Calculated properties

Compound; System; Functional; Mn 3d weight in the hole orbital created by vertical ionization [%]; O 2p weight in the hole orbital created by vertical ionization [%]; C 2p weight in the hole orbital created by vertical ionization [%]; RMS radius of the orbital vacated by vertical ionization [angstrom]
gaseous Mn(SiH3)(CO)5; name: pentacarbonyl(silyl)manganese; ωB97M-V//ωB97X-D3(BJ); 74; 13; 9; 1.5